Computed values

•Ga≡As3 defect near the Al2O3/In0.5Ga0.5As(110) interface, 1.2 Å into the In0.5Ga0.5As from interface 1, the upper (110) face of In0.5Ga0.5As against Al2O3, total charge +1, reaction: Ga-H → bare Ga + H in a nearby bond by HISS (remark: one path at one site in one model; the bonds that change differ from those named; not checked against measurements) => ETS (ref. neutral passivated site + h⁺ at the In0.5Ga0.5As VBM) 1.08 eV, EFS relative to neutral passivated site + hole at In0.5Ga0.5As VBM 0.82 eV